DFT results

- amorphous InGaZnO4 (cooled at 3 K/ps), Ga atom (bonded to 4 O at 1.81 to 1.92 Å) (the lower in coupling of 2 such), defect-free, quenched sample 2: r2SCAN with semicore states (remark: such values missed their lab check; a learned potential made the glass) quadrupole coupling C_Q of ⁷¹Ga -17.6 MHz